Q: What does ωB97X-D3(BJ) give for the gas-phase ligand exchange MoOCl3 + Zn(C2H5)2 → MoO(C2H5)Cl2 + Zn(C2H5)Cl?
A: The newly formed Mo–C bond distance in product 1 is 2.08 Å, the Mayer bond order of the first product's new molybdenum–carbon bond is 1.09, the Hirshfeld charge q(Mo) in the first product is 0.74 e, the Zn-Cl distance (new bond, second product) is 2.11 Å, the Mayer bond order (MBO) of the newly formed Zn–Cl bond in the second product is 1.02 and the Hirshfeld charge at the Zn center of the second product is 0.50 e.